Computed values

Crystal  Space group  System  Theory  Remark  Result  lab value
Co₄Pd₃Ni₃  No. 156  +2% uniaxial strain along [11-20]  BEEF-vdW  -  calculated band-gap energy 0.00 eV  -
titanium dichloride (TiCl₂)  No. 42  +1% biaxial strain in the (010) plane  PBEsol+DMFT  -  largest lasting magnetic moment of any d shell in the paramagnetic regime 0.000 μB; maximum instantaneous local moment of a d shell 1.553 μB  -
RbCrS₂O₈  No. 147  +3.6% shear strain between [0001] and [1-100]  GGA-PBEsol  -  maximum spin magnetic moment on a single atom 2.766 μB; E_strain 1.228 meV atom⁻¹; shear stress τ 0.763 GPa  -
C₅H₄I₂OS₂  No. 15  -  r²SCAN+D3(BJ)-ATM  -  m_h* (harmonic average over directions) 0.930 m_e  -
ScHfMn4  P4/mmm  -  RPA@PBEsol  doubtful: it includes the strain energy of another functional's geometry  enthalpy of formation 0.06 eV atom⁻¹  -
Ca₃Ti₂O₇  No. 139  -  GGA-PBEsol  -  enthalpy of formation -3.17 eV atom⁻¹  Ca3Ti2O7 (Cmc21): formation enthalpy -3950.5 kJ/mol (298 K)
Ba3Lu2Se6  I4/mmm  -  MS0  -  volume 33.1 Å3/atom  -
carbon disulphide (CS₂)  No. 64  at 3 GPa  rVV10  -  volume 20.6 Å3/atom  -
BePbPSb  No. 9  on the lattice of BeSnPSb  LDA  -  DOS within ~0.2 eV of E_F 0.105 states/eV per atom  -
KFeO3  Pm-3m  on the lattice of KOsO3  GGA-PBEsol  -  DOS within ~0.2 eV of E_F 0.370 states/eV per atom; spin polarisation near the Fermi level -51.75 %; isotropic shear modulus μ (Hill approximation) 76.41 GPa; E_VRH 184.2 GPa; second-order elastic constant C11 204.0 GPa; second-order elastic constant C44 77.38 GPa  -
Ca₂LiGa₃Al₄  No. 115  -  rVV10+SOC  doubtful: it includes the strain energy of another functional's geometry  enthalpy of formation -0.30 eV atom⁻¹  -
Co₃Pd₂Fe₃  No. 156  -  MACE-MPA-0 (machine-learned potential)  -  volume 12.7 Å3/atom  -
TiZrBi  No. 129  -  HSE  -  volume 22.2 Å3/atom  -
V₂OF₅  No. 5  -3.6% biaxial strain in the (001) plane, other dimensions held  GGA-PBEsol  -  calculated band-gap energy 0.00 eV  -
PbFBr  -  ultrathin sheet, on the lattice of PbFI  GGA-PBEsol  -  electron affinity 4.20 eV  -
Cs₃K₂AgSb₂  No. 166  -1.2% biaxial strain in the (10-10) plane  sX-LDA  -  calculated band-gap energy 1.11 eV  -
GeSb₄Se₇  No. 164  -  HSE  -  calculated lowest direct bandgap 0.369 eV  -
Cu₂Ag₇  No. 162  -  r²SCAN  -  DOS within ~0.2 eV of E_F 0.232 states/eV per atom  -
Cr₂CoGe  No. 123  -  rVV10  -  enthalpy of formation 0.09 eV atom⁻¹  -
NaZrPO₅  No. 15  +2.4% biaxial strain in the (001) plane  MACE-MPA-0 (machine-learned potential)  -  volume 13.8 Å3/atom  -
In₂Ga₂P₃As  No. 160  -  HSE  doubtful: it includes the strain energy of another functional's geometry  enthalpy of formation -0.39 eV atom⁻¹  -
21H-silicon carbide  No. 156  -2% biaxial strain in the (0001) plane  DD-r²SCANH  -  calculated band-gap energy 2.77 eV  unstrained SiC (phase not stated): band gap 3.26 eV
stannite-type Cu₂CdGeTe₄  -  -  CAM-B3LYP  -  calculated band-gap energy 2.96 eV  -
rutile-type zirconium dioxide  -  -  LDA  doubtful: it includes the strain energy of another functional's geometry  enthalpy of formation -3.79 eV atom⁻¹  ZrO2 (phase not stated): formation enthalpy -1101.3 kJ/mol (298 K)